* MnAgIn2Se3S in Cm, #8: MACE-MPA-0 (machine-learned potential) bulk modulus 38 GPa
* BaRh2GeP in I4mm, #107: PBEsol bulk modulus 85 GPa
* Hf3Zr2WSi6C12 in P31m: PET-OMat-S (machine-learned potential) bulk modulus 167 GPa
* CoAlF6 in R-3: PET-OMat-S (machine-learned potential) bulk modulus 34 GPa
* TiNb3Al12 in Im-3m, #229: MACE-MPA-0 (machine-learned potential) bulk modulus 119 GPa
* In2Ga4P3Sb3 in P3m1: PBEsol bulk modulus 58 GPa
* Rb3NbSe2Te2 in Fmm2, #42: r2SCAN bulk modulus 13 GPa
* MnFe4Ge3 in Im-3m: rVV10 bulk modulus 198 GPa
* Mg3Ir2Ag in P4/mmm, #123: PBEsol bulk modulus 118 GPa
* ZrSnSe4 in P-1, #2: r²SCAN+D3(BJ) bulk modulus 31 GPa
* SrMgZn in P-6m2: r2SCAN bulk modulus 28 GPa
* BaSr3Po4 in Pm-3m, #221: r2SCAN bulk modulus 30 GPa
* Pd3AuBi6Sb2 in R-3, #148: PBEsol bulk modulus 85 GPa
* Tl2LiMnH6 in P-3m1, #164: PBEsol bulk modulus 21 GPa
* CsBiSSe in R3m, #160: PBEsol bulk modulus 38 GPa
* Ba4SiGeO8 in Pm: MACE-MPA-0 (machine-learned potential) bulk modulus 32 GPa
* La2Pd3PtAgGa3 in Cm, #8: PET-OMat-S (machine-learned potential) bulk modulus 89 GPa
* Cd3Zn2Te3Se2 in Cm: r2SCAN bulk modulus 48 GPa
* TiNbMo4Ru2 in R-3m, #166: PET-MAD-S 1.6 (machine-learned potential) bulk modulus 193 GPa
* Zr4PtCu in I422, #97: PBEsol bulk modulus 136 GPa
* Ge2TeS3 in C2, #5: MACE-MPA-0 (machine-learned potential) bulk modulus 21 GPa
* WMoGe2Si2 in P4/mmm, #123: PET-OMAD-S (machine-learned potential) bulk modulus 193 GPa
* V2CoNi5 in I4/mmm: PBEsol bulk modulus 244 GPa
* Sc2AlN in P63/mmc: HSEsol bulk modulus 120 GPa
* MoGeO2 in R-3m: PET-MAD-S 1.6 (machine-learned potential) bulk modulus 129 GPa
* YPtPdIn in F-43m, #216: PBEsol bulk modulus 130 GPa
* K4TlInCl6 in C2/m: r2SCAN bulk modulus 20 GPa
* Sc4SbTeSe2 in P2/m, #10: HSE06 bulk modulus 78 GPa
* CdHg3Se4 in I-42m, #121: r2SCAN bulk modulus 50 GPa
* Ca4IrRh2PtSi4 in Pm, #6: MACE-MPA-0 (machine-learned potential) bulk modulus 79 GPa
* Sc3ZnAl3Si2 in P-62m: PBEsol bulk modulus 100 GPa
* Zr2AuGe2 in P4/mbm, #127: PET-OMat-S (machine-learned potential) bulk modulus 125 GPa